DFT results

Σ = 3 [1$\bar{1}$0] (55$\bar{1}$)//(117) asymmetrical tilt boundary in NaCl-type MgO | r²SCAN (remark: not checked against measurements) | specific grain boundary energy 2.283 J m⁻² | grain boundary expansion (excess volume per unit area) 0.61 Å
gas-phase dissociation AlMe3(SMe2) → AlMe3 + Me2S | r2SCAN-D4//ωB97X-D3(BJ) (remark: not checked against measurements) | bond dissociation energy at 0 K 0.76 eV
gas-phase reaction Zn(nPr)Cl → ZnCl + nPr | r2SCAN-D4//PBE0-D3(BJ) (remark: the same calculation in ωB97M-V missed its lab check) | bond strength as the dissociation enthalpy at T = 298 K 272.8 kJ mol⁻¹
indium gallium oxide (amorphous, 1 In per 2 Ga), Ga atom (bonded to 5 O; 3.73 Å from the defect) at interstitial H (charge -1; as a hydroxyl; nearest metals Ga at 2.4 Å, In at 2.5 Å, In at 2.8 Å, Ga at 2.9 Å and Ga at 3.0 Å) | LAK on r2SCAN geometries (remark: such values missed their lab check; a learned potential made the glass; it may ionize in a larger cell; metals trap two of the electrons, and in HSE06 such forms are almost never as stable as charge +1) | ⁷¹Ga C_Q 8.5 MHz
amorphous InGaZnO$_4$ quenched at 3 K/ps, Zn atom (neighbours O at 1.92, 1.97, 1.97 and 2.12 Å; nearest metal Ga at 2.84 Å; 5.42 Å from the defect) at an O vacancy holding two H (charge +1; as H2; the missing O was bonded to 1 In, 1 Ga and 1 Zn; nearest metals In at 2.1 Å, Zn at 2.4 Å, Zn at 2.9 Å, Ga at 3.0 Å and Ga at 3.2 Å) | HSE06 on r2SCAN geometries (remark: not checked against measurements; a learned potential made the glass; it may ionize in a larger cell; the isotropic part lacks core polarization; this form is never the stable one in HSE06) | ⁶⁷Zn isotropic hyperfine parameter A$_{iso}$ 10.1 MHz | principal ⁶⁷Zn hyperfine coupling constant of smallest magnitude 9.6 MHz | principal ⁶⁷Zn hyperfine coupling constant of intermediate magnitude 9.8 MHz | ⁶⁷Zn hyperfine principal value (largest in magnitude) 10.8 MHz
AlI$_3$* → AlI$_2$* + I* on the Al-terminated θ-CuAl$_2$(001) surface | r2SCAN+rVV10//rev-vdW-DF2 (remark: the same calculation in rev-vdW-DF2 missed its lab check; an earlier saddle may be higher; no saddle was found on the path) | maximum energy along the proposed reaction path, relative to the adsorbed reactant 0.19 eV | highest energy on the proposed pathway, relative to the vapour-phase reactant -1.95 eV
benzene adsorbed on 4H-SiC(0001), with one OH on each top Si atom, coverage 1.02 × 10¹⁴ cm⁻², molecular state | ωB97M-V//r2SCAN+rVV10 (remark: not checked against measurements; an idealized termination) | adsorption energy (negative if bound) -0.49 eV
HfO$_2$ on (001) Si with a nitrided SiO$_2$ IL, Si atom (bonded to 4 Si at 2.35 to 2.36 Å; 7.1 Å into the Si from the Si/SiO2 interface at the channel's lower face) in a stack | PBEsol ΔSCF on HSE06 geometries (remark: atoms' shifts narrowly missed their lab check; one small model of the interface; the frozen core made Si's shifts 12% too large in test molecules) | Si 2p XPS peak shift towards higher binding energy from the average position inside the elemental silicon 0.00 eV | Si 2p XPS shift (initial-state part, referenced to the average peak position inside the Si) 0.00 eV | core-hole screening contribution to the Si 2p shift with respect to the average line inside the elemental silicon 0.00 eV